Simulation summary

Within r2SCAN+rVV10, a TiAl(101) coating on ZrO2(110) (polar orthorhombic hafnia type) (remark: this method failed a lab check: a work of adhesion's change between two substrates) is found to have an interfacial cleavage energy of 1.96 J/m2, an adhesion work (no more than twice the surface energy of the metal) of 1.96 J/m2 and an angle of contact of 92 °.